the gas-phase protolysis SiHCl2OCH3 + CH3OH → SiHCl(OCH3)2 + HCl by ωB97X-D3(BJ) => Si-O distance (new bond in the first product) 1.62 Å, Si-O Mayer bond order (new bond in the first product) 1.24, Hirshfeld charge on the Si in the first product 0.46 e, H-Cl distance (new bond in the second product) 1.28 Å, H-Cl Mayer bond order (new bond in the second product) 0.99
third intermediate in the aqueous cleavage of the Si-O bond of Si(OH)F2-OSiH3 (a cluster model of SiO2) by acid hydrolysis with H3O⁺, 4 further explicit waters, etchant at 1 mol/L, associative path; at this point: adduct by B3LYP-D4/C-PCM => Si-O distance (bond to the leaving group) 1.870 Å
second transition state in the aqueous cleavage of the Si-O bond of Si(NH2)3-OSiH3 (a cluster model of silicon oxynitride) by two HF, 3 further explicit waters, etchant at 1 mol/L, its parts already together, associative path; at this point: H transfer by B3LYP-D4/C-PCM => Si-O distance (bond to the leaving group) 1.658 Å, magnitude of the imaginary frequency 45 cm-1
second transition state in the aqueous cleavage of the Si-O bond of Si(OH)3-OH by H3PO4, 2 further explicit waters, etchant at 1 mol/L, associative path; at this point: H transfer by B3LYP-D4/C-PCM => Si-O distance (bond to the leaving group) 1.742 Å, magnitude of the imaginary frequency 426 cm-1